First-principles data

| formula | symmetry | functional | total magnetic moment per atom [μB/atom] |
|---|---|---|---|
| IrPS | P2₁3, no. 198 | HSE06 | 0.0 |
| elpasolite Cs2NaScF6 | Fm-3m | r2SCAN | 0.0 |
| BPd₂Y | P6₂22, no. 180 | r2SCAN | 0.0 |
| Mg₃S₄Zn | Pmn2₁, no. 31 | r2SCAN+rVV10 | 0.0 |
| Ca4P6O19 | P-1 | r2SCAN | 0.0 |
| elpasolite Cl₆Cs₂KSc | - | r2SCAN | 0.0 |
| GaHf3N2 | P-6m2 | r2SCAN | 0.0 |
| CoNi₂O₈P₂ | P2₁, no. 4 | r2SCAN+U | 0.0 |